crystal, space group, case, theory, remark, net spin moment [μB per atom], measured
V3Mo3Au2, R32, -, DFT (PBEsol), -, 0.16, -
GdGa3O6, R3, -, HSE06 hybrid DFT, -, 0.70, -
Fe2AuC, C2/m, -, HSE12, -, 1.67, -
LiFeBr4, I-4, -, LAK, -, 0.83, -
Ca2CoNi2, C2/m, -, PBEsol+SOC, not the ground state, 0.00, -
SrCrF6, P312, in the SrMoF6 lattice, rSCAN, -, 0.25, -
La2AlNiO6, C2/m, -, DFT-LDA, -, 0.10, -
LaMnSbO6, P312, biaxially strained by -2% in the (10-10) plane, optB86b-vdW+U, -, 0.33, -
Ag2RuBr6, Fm-3m, -, OFR2, not the ground state, 0.22, -
FrRuF6, R-3m, -, DFT (PBEsol), -, 0.38, -
Rb2MnPbS4, I-42m, -, r²SCAN+rVV10, not the ground state, 0.00, -
Mg2MnI6, C2/m, in the Mg2CaI6 lattice, HSE06 hybrid DFT, -, 0.56, -
Cs2MoOBr5, I4mm, "(001) in-plane biaxial strain of +3%, no out-of-plane cell relaxation", AM05, -, 0.11, -
iron monoboride, Cmcm, "(001) in-plane biaxial strain of +2.4%, no out-of-plane cell relaxation", WC, -, 0.80, "unstrained FeB (FeB type, Pnma): saturation moment per atom 0.56 μB (bulk magnetic measurements)"
La2Ni2O3N, Fmmm, -, r2SCAN meta-GGA, -, 0.17, -
CoCu2, P-62m, -, mTASK, -, 0.64, -